We ran GFN1-xTB (tight binding) on SnGe5C2 (#160) (+1.5% (0001) biaxial strain, out-of-plane dimension fixed) and found that its density of states within about 0.2 eV of the Fermi level is 0.163 states/eV per atom, its energy relative to the unstrained cell is 4.028 meV/atom and its mean in-plane stress, positive in tension is 1.871 GPa.